First-principles data

GaO3Sb (space group R-3, No. 148) / DFT-r2SCAN / net spin moment 0.00 μB/atom
FMn2O12Pb3V3 (space group P6_3/m, No. 176) / DFT-r2SCAN / net spin moment 0.00 μB/atom
GaNi2Si3 (space group R3m, No. 160) / DFT-r2SCAN / net spin moment 0.00 μB/atom
BaYbS2 (space group R-3m) / r2SCAN+rVV10 (remark: the magnetic order is undecided) / net spin moment 0.03 μB/atom
Al4GaGeRu4 (space group Pmma, No. 51) / r2SCAN-L / net spin moment 0.00 μB/atom
As4Cs4HfLi2Mg (space group I-42m, No. 121) / optB86b-vdW / net spin moment 0.00 μB/atom
Te20Zr19 (space group R3m, No. 160) / DFT-r2SCAN / net spin moment 0.00 μB/atom
Br18C9KZr18 (space group P-3m1, No. 164) / DFT-r2SCAN / net spin moment 0.00 μB/atom
Be3Ge2SiAs6 (space group I-42d) / r2SCAN+rVV10 / net spin moment 0.00 μB/atom
Ac2GaO6V (space group I4/m, No. 87) / DFT-HSE06 / net spin moment 0.00 μB/atom
ordered Ba0.5Ca0.5H2 (space group P-1, No. 2) / DFT-r2SCAN / net spin moment 0.00 μB/atom
Na18Mg18RhSnBi16 (space group P4mm) / r2SCAN+rVV10 / net spin moment 0.00 μB/atom